DFT results

FeCo5Ni2 (space group I4/mmm), (100) surface, 6.9 Å film by HSE06 => calculated band gap 0.0 eV
Au3 Bi1 Ca4 (space group R-3m, No. 166) by HSE06 => calculated band gap 0.0 eV
Ag1 Ba1 La1 S3(010) (space group P2₁/m, No. 11), 6.4 Å slab by HISS+SOC => calculated band gap 2.6 eV
Ba1 O8 Ru2(110) (space group C2/m, No. 12), 14.1 Å slab by HSE06 (remark: doubtful) => calculated band gap 1.0 eV
Ta4RhGa (space group I422) by r2SCAN => calculated band gap 0.0 eV
Al1 As1 O4 (space group Cmmm, No. 65) by HSE12 => calculated band gap 4.2 eV
Al1 Fe2 Mo1(110) (space group Fm-3m, No. 225), 10.2 Å slab by r2SCAN (remark: not the ground state; doubtful) => calculated band gap 0.0 eV
K2NiF4-type Sr₂RuO₄(001), 6.3 Å slab by LDA => calculated band gap 0.0 eV
Ce2 S3, slab cut parallel to the (001) plane, approximately 8 Å thick, with Se on the outermost S sites by r2SCAN (remark: doubtful: the gap is so narrow that the bands may be crossed or inverted) => calculated band gap 0.1 eV
beta-cristobalite SiO₂ (space group I-42d, No. 122) by HSE06 => calculated band gap 7.6 eV; vs lab value: SiO2 (phase not stated): band gap = 8.95 eV
Ga2PSb (space group Pmn21) by HSE12 => calculated band gap 0.8 eV
Co3 Si1(101) (space group I4/mcm, No. 140), 4.0 Å slab by r2SCAN => calculated band gap 0.0 eV; vs lab value: bulk Co3 Si1 (phase not stated): band gap = 0 eV (metallic, no gap)
Sc3 Si1(110) (space group Pnma, No. 62), 8.2 Å slab by MGGAC => calculated band gap 0.0 eV
Ga5 Hf2(100) (space group P4/mbm, No. 127), 9.3 Å slab by r2SCAN => calculated band gap 0.0 eV
Ba1 O3 Zr1(10-10) (space group R-3c, No. 167), 6.8 Å slab by HSEsol => calculated band gap 5.3 eV; vs lab value: bulk Ba1 O3 Zr1 (cubic perovskite, Pm-3m): band gap = 5.33 eV
In1 Ti4(010) (space group Immm, No. 71), 3.9 Å slab by r2SCAN+SOC => calculated band gap 0.0 eV